Calculated properties

According to PBEsol on HSE06 geometries, substitutional Se complexed with substitutional Se in diamond cubic elemental silicon (charge +1, spin 1/2, about D3d symmetry, nucleus: Si with 4 Si at 2.35 to 2.36 Å, 4.45 Å from the atom with the most spin, mean of 6 alike) (remark: probably depends on the cell's size; sensitive to the k-mesh; rough, as it's sensitive to the k-mesh; the isotropic part lacks core polarization) has an isotropic part of the ²⁹Si hyperfine tensor of -9.94 MHz and a silicon-29 dipolar hyperfine coupling constant (A∥ − A_iso)/2 of 0.03 MHz. According to HSE06-D3(BJ)//r2SCAN+rVV10 with a ωB97M-V cluster correction, the etch step I(g) → I (on its neighbour Ge), with the surface's Ge-Ge (the named bond) parted, which frees GeI3 (the first reaction of I• near the Ge-Ge back bond of (*Ge)GeI3) on (111) surface of germanium with one H atop every top-layer Ge atom (1.25 nm² cell) (remark: not checked against measurements; without the halogen atom's spin-orbit coupling) has a binding energy of the reactant on the surface before reaction (negative if bound) of -0.45 eV and a reaction energy relative to the separated reactants of -0.88 eV. According to hybrid DFT (HSE06), a Ga antisite on the Zn site complexed with In-site W in indium gallium zinc oxide [P2/m] (with its cations ordered, on the In site with 6 O neighbours at a mean 2.19 Å, net spin 1 μB at charge +3 and 2 μB at charge +2) (remark: the pair isn't bound at some charges; from an extrapolated curve; such values missed their lab check) has a structural relaxation energy of the q = +2 state from the atomic positions of the q = +3 state of 0.94 eV and a Huang–Rhys factor S for relaxation in charge state +2 from the geometry of charge state +3 of 21. According to DFT (r2SCAN), CoSi [P213] (B20 structure, in shear on (001) along [110], other stresses relaxed) (remark: not checked against measurements; the crystal gives way abruptly) has a critical engineering shear strain at the stress peak of 24.5 %. At the PW6B95-D3(BJ)//ωB97X-D3(BJ) level, the formation of Ir(CH2CHCH2)(C2H5)I(CO)3 from Ir(CH2CHCH2)(CO)3 and CH3CH2I by gas-phase oxidative addition (remark: the same calculation in ωB97M-V missed its lab check on activation energies; backside and radical paths weren't searched) shows an activation enthalpy at 298 K relative to the separated reactants on the singlet surface of 157.4 kJ mol⁻¹. At the DFT (PBEsol) level, Mg,Nb-codoped polar orthorhombic HfO2 (Pca2₁) with 3.12% Mg and 6.25% Nb on the cation sites (stress-free, one quasi-random Hf29Nb2MgO64 cell, single domain, axis 1 the long one and 3 along the polarization as counted from fluorite) (remark: not checked against measurements) shows an elastic tensor component C11 of 375 GPa, an elastic tensor component C22 of 389 GPa, an elastic tensor component C33 of 381 GPa, an elastic tensor component C23 of 126 GPa, an elastic tensor component C13 of 111 GPa and an elastic tensor component C12 of 145 GPa. According to r2SCAN+rVV10 on rev-vdW-DF2 geometries, an ordered monolayer of the phosphonic acid C10H6F17O3P (R-PO(OH)2 → RPO3H* + ½ H2, R = 1H,1H,2H,2H-perfluorodecyl) on bare Ir(111) (2.24 molecules per nm², 1 per cell) (remark: this kind of calculation missed its lab check; such changes were mostly too negative) has a Φ_coated − Φ_uncoated of -0.89 eV. According to r2SCAN+rVV10, one CO2 molecule in amorphous-phase As2Se3 (at one cell's bottleneck, centred 1.62 Å from the nearest atom of the undisturbed glass, closest contact O to Se 3.04 Å, at the transition state) (remark: a learned potential made the glass) has a harmonic wavenumber ν̃ of the highest-frequency guest mode in a rigid glass matrix of 2390 cm^-1, a 2nd highest harmonic frequency from the guest-only partial Hessian of 1340 cm^-1, a 3rd highest guest harmonic frequency in the frozen-host approximation of 600 cm^-1, a harmonic wavenumber ν̃ of the 4th highest guest mode in a rigid glass matrix of 580 cm^-1, a harmonic wavenumber ν̃ of the 5th highest guest mode in a rigid glass matrix of 170 cm^-1 and a harmonic wavenumber ν̃ of the 6th highest guest mode in a rigid glass matrix of 120 cm^-1. At the r2SCAN+rVV10 level, a surface Hf atom (bonded to 6 O, and to N of the adsorbate; 1.8 Å below the adsorbate-free surface's top heavy atom; one of 2 alike) beside the adsorbed product of the step O-H* + Sn(NMe2)4 → O-Sn(NMe2)3* + HNMe2 on (-111)-oriented monoclinic HfO2 after surface hydroxylation (2.3 × 10¹⁴ terminal and 2.3 × 10¹⁴ bridging OH groups/cm²) (coverage 0.76 per nm²) (remark: the product may have lower forms) shows a smallest bond length d(Hf–O) of 2.07 Å, a longest Hf–O bond of 2.28 Å and a surface–adsorbate Hf–N bond length of 2.45 Å. At the DFT (r2SCAN) level, an ordered alloy with Sb substituting for 1 of 8 N atoms in aluminium nitride [P63mc] (wurtzite structure, neutral Al8N7Sb cell of symmetry P3m1, in shear on (10-10) along [-12-10], other stresses relaxed) shows an elastic strain energy per atom at a shear strain of 1.4% of 0.7 meV per atom, an elastic strain energy per atom at a shear strain of 3.5% of 4.2 meV per atom, an elastic strain energy per atom at a shear strain of 7% of 16.5 meV per atom, an elastic strain energy per atom at a shear strain of 10.5% of 35.9 meV per atom, an elastic strain energy per atom at a shear strain of 14% of 60.4 meV per atom and an elastic strain energy per atom at a shear strain of 17.5% of 86.3 meV per atom. According to r2SCAN-D4/SMD//B3LYP-D4, SiO2 etching in water (cluster Si(OSiH3)(OH)F-OSiH3, Si-O bond broken by 2 HF) (3 further explicit waters, etchant at 1 mol/L, its parts already together, associative path) (remark: this method missed its lab check) has a relative Gibbs energy of the pre-reactive complex (25 °C, separated reactants as zero) of 21.4 kJ mol⁻¹, a free energy of the Si–F bond-forming transition state TS1 relative to the isolated reactants at 25 °C of 43.8 kJ mol⁻¹, a ΔG for forming the first intermediate, an adduct, from the separate reactants at 25 °C of 21.8 kJ mol⁻¹, a G(TS2, 3 H transfers) − G(separated reactants) at 25 °C of 30.7 kJ mol⁻¹, a relative Gibbs energy of the adduct INT2 (25 °C, separated reactants as zero) of 32.4 kJ mol⁻¹ and a Gibbs energy ΔG of the Si–O bond-breaking transition state TS3 at 25 °C referenced to infinitely separated reactants of 43.3 kJ mol⁻¹. According to DLPNO-CCSD(T)/CBS//B3LYP-D4 plus ωB97M-V/SMD solvation, hydrolysis of the Al–N bond in the AlN cluster model AlCl2(H2O)-NH2 by H2O in aqueous solution (3 further explicit waters, in pure water, hydrolysis) (remark: this method missed its lab check; the change with temperature is unreliable; the metal has fewer neighbors than in many solids, so may react far more easily than its film; the metal may hold too few waters; ωB97M-V's barriers on metals are below measured ones) has a common logarithm of the transition-state theory (TST) rate per bond per second in pure water at 80 °C of 6.3 and a common logarithm of the transition-state theory (TST) rate per bond per second in pure water at 160 °C of 6.3. At the PBEsol ΔSCF on r2SCAN+rVV10 geometries level, an I atom (in H2ISi; bonded to Si, and to Cu of the surface) of reacted SiH2I2 (split into H2ISi (on Cu and O) and I (on Cu)) on clean Cu2O(111) (coverage 0.81 per nm²) (remark: not checked against measurements; another termination may be more stable; the surface is metastable, as it has a lower form; includes a rearrangement of the slab; other products may be lower) shows an I 3d5/2 binding energy minus that of I bonded to Si in gaseous SiH2I2 of -0.89 eV. At the PBEsol ΔSCF on HSE06 geometries level, a Zr atom (bonded to 7 O at 2.12 to 2.36 Å; 1.9 Å from the defect's centre; 2.6 Å into the amorphous ZrO2 from the interface) at an O vacancy (charge 0; 4.2 Å into the amorphous ZrO2 from the interface) in a stack of amorphous ZrO2 on amorphous Al2O3 (remark: atoms' shifts narrowly missed their lab check; one small model of the interface; includes a wider rearrangement of the stack) shows a Zr 3d chemical shift from the average binding energy in the bulk-like region of the amorphous ZrO2 in the absence of the defect of -0.91 eV, an initial-state Zr 3d CLS vs. the mean line of the defect-free a-ZrO2 interior of -0.24 eV and a Zr 3d CLS, screening part (ref. mean line inside defect-free a-ZrO2) of -0.67 eV. At the PBEsol on r2SCAN+rVV10 geometries level, a free-standing (110) film of 6 cation layers cut from tetragonal (P42/nmc) Hf0.5Zr0.5O2 (indexed on a 3.6 × 3.6 × 5.2 Å cell, Hf and Zr in alternate planes, with 1 H2O taken up on each face per 26 Å² cell) (remark: the same calculation in r2SCAN+rVV10 missed its lab check; the bare film is only metastable; it may have no barrier to the lower form; only metastable) shows an adsorption energy per H2O relative to the bare film (negative if favorable) of -1.896 eV. At the ωB97M-V with measured sublimation enthalpies level, the reaction Co(tmeda)Cl2(g) + 2/3 Al(CH3)3(g) → Co(s) + 2/3 AlCl3(g) + CH3N(CH3)CHCHN(CH3)CH3(g) + 2 CH4(g) (tmeda: tetramethylethylenediamine) (remark: this method missed its lab check) shows a heat of reaction at 298 K (ΔH) of -0.84 eV. According to harmonic transition-state theory on rev-vdW-DF2, H elimination from adsorbed Ru(dmbd)(CO)3, Ru(dmbd)(CO)3* → Ru(CH3C(CH2)C(CH2)CH2)(CO)3* + H*, on Ru(10-15) at a NH precoverage of 5.9 nm⁻² (1.69 nm² cell, dmbd: 2,3-dimethylbutadiene) (remark: this method missed its lab check on clean surfaces' barriers; the layer rearranges into a higher form than its reference, and a lower one may exist; an adsorbed state may be short-lived; the barrier may be far too high, as the path may not begin at the reactant's lowest pose; the search may have missed a lower arrangement of the layer; may be too fast, as any rise to the separated fragments isn't counted; further bonds break past the saddle) has a log10(k_1/s⁻¹), forward step, T = 200 °C of 10.2, a log10(k_1/s⁻¹), forward step, T = 300 °C of 10.6 and a log10(k_1/s⁻¹), forward step, T = 400 °C of 10.9. At the HSE06 ΔSCF on r2SCAN+rVV10 geometries level, a C atom (bonded to 3 H and N; one of 6 alike) of intact adsorbed Ga(NMe2)3 on hydroxylated α-Al2O3(0001), with 15.3 bridging OH per nm² (coverage 0.73 per nm²) (remark: not checked against measurements) shows a core-level C 1s binding-energy shift (relative to C bonded to 3 H and N in gaseous Ga(NMe2)3) of -1.27 eV. At the PBEsol on r2SCAN geometries level, P interstitial in a-Ta36Si14N50 (relaxed from the largest voids, mean over sites) (remark: the same calculation in r2SCAN missed its lab check; a learned potential made the glass; the glass settled further at some sites; an estimate, as the glass settled further at some sites; single hops understate the barrier to diffusion) shows an insertion energy at the transition state of the easiest hop, with respect to bulk P of 1.22 eV. According to DFT (r2SCAN), Ta on W's site in amorphous W39Si23N38 (mean over sites) (remark: not checked against measurements; a learned potential made the glass) has a substitutional defect formation energy (bulk Ta and bulk W reservoirs) of -1.26 eV. At the DFT (r2SCAN) level, an O atom (bonded to 1 In and 2 Ga; 3.12 Å from the defect) at an O vacancy with one H 3.7 Å away (charge -1; as H on metal; the missing O was bonded to 2 Ga and 1 Zn; the metals nearest to the vacant site are Zn at 1.4 Å, In at 1.9 Å, Zn at 2.3 Å, Ga at 3.0 Å and Zn at 3.3 Å) in amorphous indium gallium zinc oxide with an atomic ratio of In:Ga:Zn = 1:1:2 (remark: such values missed their lab check; a learned potential made the glass; metals trap two of the electrons, and in HSE06 such forms are almost never as stable as charge +1) shows a C_Q(¹⁷O) of 4.95 MHz and a quadrupolar asymmetry parameter η_Q of 0.41. At the DFT (r2SCAN) level, an O atom (of a hydroxyl; neighbours Zn at 1.94 Å (which has 4 O), In at 2.06 Å (5 O); H at 0.987 Å; 0.99 Å from the defect) at interstitial H (charge +1; as a hydroxyl; nearest metals Zn at 2.5 Å, In at 2.7 Å, Zn at 2.7 Å, In at 2.8 Å and In at 3.5 Å) in amorphous indium gallium zinc oxide with an atomic ratio of In:Ga:Zn = 2:1:2 (remark: not checked against measurements; a learned potential made the glass; includes a lasting rearrangement of the glass; without the cell's charged background, about 0.2 eV higher per unit of positive charge; with the core hole its sign may differ) shows a ΔE_B(O 1s, initial state) with respect to the pristine-film O average of 0.72 eV and a change in the atom's initial-state O 1s binding energy on introducing the defect of 0.88 eV. According to hybrid DFT (HSE06), an O vacancy with added H near the interface of SiO2 on the polar faces of 4H-SiC (3.1 Å into the amorphous SiO2 from interface 1, the Si face, (0001), of 4H-SiC against SiO2) (remark: one site in one model; not checked against measurements) has a binding energy (positive if bound) relative to interstitial H 4.1 Å into the amorphous SiO2 (Fermi level at the VBM of 4H-SiC) of 0.26 eV and a binding energy (positive if bound) relative to interstitial H 4.1 Å into the amorphous SiO2 (Fermi level at mid-gap of 4H-SiC) of 1.52 eV. According to r2SCAN-D4//ωB97X-D3(BJ), the gas-phase ion-pair formation e⁻ + Pt(OH)(Me-amd) → Pt(OH)⁻ + Me-amd⁺ (rearranged) + e⁻ (Me-amd: N,N'-dimethylacetamidinato) (remark: not checked against measurements) has a thermochemical threshold E_th(0 K) of 10.33 eV.